Task: estimate the HSE06 result for C on O's site next to Zr on Hf's site in monoclinic HfO2 [P21/c] (charge +3, spin 1/2, on the O site with 3 Hf at a mean 2.08 Å, about C1 symmetry, nucleus: O with 1 C at 1.40 Å and 3 Hf at 2.19 to 2.60 Å, 1.4 Å from the atom with the most spin).
Answer: Np↑ − Np↓ in the atom's PAW sphere 0.060 electrons

Q: What does HSE06 give for a rhenium-on-aluminum substitution in w-aluminum nitride (charge -1, spin 5/2, about C3v symmetry, nucleus: N with 4 Al at 1.89 to 1.90 Å, 3.26 Å from the atom with the most spin)?
A: The Np↑ − Np↓ in the atom's PAW sphere is 0.011 electrons.

Q: What does HSE06 give for a defect pair of a fluorine-on-oxygen substitution and a fluorine-on-oxygen substitution in α-aluminum oxide [#167] (charge +1, spin 1/2, about C2 symmetry, nucleus: O with 4 Al at 1.86 to 2.03 Å, 1.86 Å from the atom with the most spin, mean of 2 alike) (remark: this charge is never the stable one)?
A: The Np↑ − Np↓ in the atom's PAW sphere is 0.018 electrons.

Task: estimate the HSE06 result for a defect pair of a nitrogen-on-oxygen substitution and a titanium-on-zirconium substitution in m-zirconium dioxide (charge 0, spin 1/2, on the O site with 3 Zr at a mean 2.09 Å, about C1 symmetry, nucleus: N with 1 Ti at 1.96 Å and 2 Zr at 2.18 to 2.24 Å, part of the defect and with the most spin) (remark: this charge is never the stable one).
Answer: Np↑ − Np↓ in the atom's PAW sphere 0.526 electrons